Formula & Space group & Functional & Relative energy E_rel (reference: P312 structure) [meV per atom] \\
\hline
CaTcF6 & R-3, #148 & WC & 30.44 \\